Simulation summary

With GGA-PBEsol, we obtain for the (100) surface of EuFCl (space group P4/nmm) (8.0 Å film) a maximum local spin moment of 6.794 μB. With HSE06, we obtain for C substituting for N (site 2 of 7) in Sc4Al3N7 (space group R3m) (4.76% C) a calculated widest gap in the density of states around E_F of 1.048 eV and a calculated E_gap (HOMO-LUMO) of 0.000 eV. Calculations on N replacing C (N_C) (next to 6 Ta) in VTa4C5 (space group I4/mmm) (1 in 25) with GGA-PBEsol yield a substitution energy E_sub of -1.0 eV. Calculations on BiSnNi (space group R-3m) with SevenNet-l3i5 (machine-learned potential) yield a shear modulus (VRH average) of 7.87 GPa, a VRH Young's modulus of 22.08 GPa, a c11 of 60.30 GPa, a c12 of 30.22 GPa, a c13 of 29.22 GPa and a c33 of 45.43 GPa.